DFT results

formula; space group; system; functional; remark; result
bilayer of a-ZrO₂ on top of a-Al₂O₃; -; "Zr atom (bonded to 7 O at 2.21 to 2.67 Å and 1 Zr at 3.68 Å; 2.0 Å from the defect's centre; 2.4 Å into the amorphous ZrO2 from the interface) at an O vacancy (charge -2; 4.2 Å into the amorphous ZrO2 from the interface) in a stack"; HSE06 ΔSCF; "atoms' shifts narrowly missed their lab check; one small model of the interface"; Zr 3d core-level shift (CLS) referenced to the same atom in the defect-free cell -2.78 eV
monoclinic ZrO₂; P2₁/c; V_{O}–Ta_{Zr}, charge -1, on the O site with 4 Zr at 2.15 to 2.27 Å, atom: Zr with 6 O at 2.11 to 2.23 Å, 2.1 Å from the defect; HSE06 ΔSCF on r2SCAN geometries; such values missed their lab check, which had only other elements; Zr 3d core-level shift relative to the perfect crystal -1.92 eV
amorphous Hf0.5Zr0.5O2 on amorphous SiO2; -; "Zr atom (bonded to 5 O at 1.94 to 2.25 Å and 1 Si at 2.88 Å; 2.0 Å from the defect's centre; 1.2 Å into the amorphous Hf0.5Zr0.5O2 from the interface) at an O vacancy (charge 0; 0.3 Å into the amorphous Hf0.5Zr0.5O2 from the interface) in a stack"; r2SCAN ΔSCF on HSE06 geometries; "atoms' shifts narrowly missed their lab check; one small model of the interface"; Zr 3d chemical shift from the average binding energy in the bulk-like region of the amorphous Hf₀.₅Zr₀.₅O₂ in the absence of the defect -0.43 eV
α-quartz SiO₂; -; Zr_{Si}–S_{O}, charge +2, atom: Zr with 6 O at 1.89 to 2.49 Å and 1 S at 3.02 Å, part of the defect; PBEsol ΔSCF on r2SCAN geometries; such values missed their lab check, which had only other elements; Zr 3d core-level shift with respect to Zr_Si in the 0 charge state 2.70 eV